## Pd3Ca2O5 (space group Cmmm, #65), at 15 GPa
optB88-vdW results
remark: doubtful
density of states within about 0.2 eV of the Fermi level: 0.469 states/eV per atom